According to transition-state theory on optB88-vdW//r2SCAN+rVV10, the reaction RuCpEt(CO)2 → Ru(C5H5)(CO)2* + Et* (RuCpEt(CO)2 = dicarbonyl(cyclopentadienyl)(ethyl)ruthenium) on clean Cu(111) surface (0.88 nm² cell, gas at 10 Pa) (remark: r2SCAN+rVV10 missed its lab check on sticking probabilities; a lower path may exist; the product can fall back, so it assumes a further step that takes 1 s; the saddle may be that of another motion) has a log10 of the net rate per site in s⁻¹ at 150 °C, for this reaction in the absence of competing ones of -2.4, a log10 of the net rate per site in s⁻¹ at 250 °C, for this reaction in the absence of competing ones of -2.4, a log10 of the net rate per site in s⁻¹ at 350 °C, for this reaction in the absence of competing ones of -3.8 and a log10 of the net rate per site in s⁻¹ at 450 °C, for this reaction in the absence of competing ones of -5.1.

At the transition-state theory on HSE06-D3(BJ)//r2SCAN+rVV10 level, the reaction O-H* + Y(MeCp)3 → O-Y(MeCp)2* + MeCpH (Y(MeCp)3 = tris(methylcyclopentadienyl)yttrium) at a full inhibitor layer of (dimethylamino)trimethylsilane (bound by SiMe3(NMe2) + H* → SiC3H9* + C2H7N; 2.5 per nm²), less one molecule per cell, on amorphous HfO2 with 6.7 OH/nm² (1.19 nm² cell, gas at 10 Pa) (remark: not checked against measurements; one patch of a glass that a learned potential made; with estimated vibrations) shows a log10 of the net rate per site in s⁻¹ at 150 °C, for this reaction in the absence of competing ones of -4.5, a log10 of the net rate per site in s⁻¹ at 250 °C, for this reaction in the absence of competing ones of -4.3 and a log10 of the net rate per site in s⁻¹ at 350 °C, for this reaction in the absence of competing ones of -4.2.

According to transition-state theory on rev-vdW-DF2//r2SCAN+rVV10, the reaction WOCl4 → WOCl3* + Cl* at a full inhibitor layer of aniline (bound by aniline → C6H6N* + ½ H2; 2.7 per nm²), less one molecule per cell, on clean W(110) surface (1.48 nm² cell, gas at 10 Pa) (remark: not checked against measurements; an unconfirmed saddle; the product can fall back, so it assumes a further step that takes 1 s; with estimated vibrations) has a log10 of the net rate per site in s⁻¹ at 250 °C, for this reaction in the absence of competing ones of 1.3, a log10 of the net rate per site in s⁻¹ at 400 °C, for this reaction in the absence of competing ones of 1.0 and a log10 of the net rate per site in s⁻¹ at 550 °C, for this reaction in the absence of competing ones of 0.9.

At the transition-state theory on optB88-vdW//r2SCAN+rVV10 level, the reaction RuO4 → RuO3* + O* at a full inhibitor layer of (dimethylamino)dimethyl(octyl)silane (bound by SiMe2(nOct)(NMe2) → SiC12H28N* + ½ H2; 1.9 per nm²) on clean Ru(0001) surface (1.57 nm² cell, gas at 10 Pa) (remark: not checked against measurements; an unconfirmed saddle; its electronic state is in doubt; the adsorbed precursor is ionized, so this holds only at about one per cell; with estimated vibrations) shows a log10 of the net rate per site in s⁻¹ at 150 °C, for this reaction in the absence of competing ones of 4.3, a log10 of the net rate per site in s⁻¹ at 250 °C, for this reaction in the absence of competing ones of 4.3 and a log10 of the net rate per site in s⁻¹ at 350 °C, for this reaction in the absence of competing ones of 4.2.

According to transition-state theory on r2SCAN+rVV10, the reaction Y(MeCp)3 → C18H20Y* + H* (by C-H scission, with the H going to the surface's N; Y(MeCp)3 = tris(methylcyclopentadienyl)yttrium) on bare TiN(100) surface (1.16 nm² cell, gas at 10 Pa) (remark: this method missed its lab check on sticking probabilities; the product can fall back, so it assumes a further step that takes 1 s; with estimated vibrations) has a log10 of the net rate per site in s⁻¹ at 150 °C, for this reaction in the absence of competing ones of -11.7, a log10 of the net rate per site in s⁻¹ at 250 °C, for this reaction in the absence of competing ones of -12.4, a log10 of the net rate per site in s⁻¹ at 350 °C, for this reaction in the absence of competing ones of -12.8 and a log10 of the net rate per site in s⁻¹ at 450 °C, for this reaction in the absence of competing ones of -13.1.

According to transition-state theory on ωB97M-V//r2SCAN+rVV10, the reaction Ru(tmm)(CO)3 → Ru(tmm)(CO)2* + CO (Ru(tmm)(CO)3 = tricarbonyl(trimethylenemethane)ruthenium) on OCH3-terminated α-cristobalite SiO2(101) (4.9 OCH3/nm²) (1.63 nm² cell, gas at 10 Pa) (remark: r2SCAN+rVV10 missed its lab check on sticking probabilities) has a log10 of the net rate per site in s⁻¹ at 150 °C, for this reaction in the absence of competing ones of -14.1, a log10 of the net rate per site in s⁻¹ at 250 °C, for this reaction in the absence of competing ones of -11.4, a log10 of the net rate per site in s⁻¹ at 350 °C, for this reaction in the absence of competing ones of -9.6 and a log10 of the net rate per site in s⁻¹ at 450 °C, for this reaction in the absence of competing ones of -8.3.